DFT results

Li3NbV2Co3Al3 (Imm2, #44) / HSE06 / mean interatomic distance between vanadium and its 8 nearest neighbouring atoms 2.474 Å